Calculated properties

Compound & Theory & Remark & Result \\
\hline
GeO$_2$ grown in a hydrogen ambient (10^−1 bar, 800 °C, anion share 1) with Ga at a doping level of 10^15.2 cm⁻³ and given a post-growth anneal at 750 °C & VASP (PBEsol) & hydrogen from H2 or its compound with the anion, whichever gives it the lower chemical potential & E$_F$(300 K) 0.263 eV; acceptor level above the valence band maximum 0.112 eV; supersaturation expressed as a chemical potential difference -1.71 eV \\
ZnO grown in a hydrogen ambient (10^0 bar, 1300 °C, anion share 1) with Li at a doping level of 10^18 cm⁻³ and given a post-growth anneal at 800 °C & HSE (33% exact exchange) defect energies in mass-action equations & hydrogen from H2 or its compound with the anion, whichever gives it the lower chemical potential & E$_F$(300 K) 0.506 eV; log10 of the compensating charge concentration in cm⁻³ 17.49; log10 of the solubility limit in cm⁻³ 20.74; supersaturation expressed as a chemical potential difference -0.674 eV \\
cubic GaN, doped with 10^17.9 cm⁻³ Mg, grown at 1200 °C with anion share 1 & our DFT code (r2SCAN) & - & E$_F$(300 K) 0.140 eV \\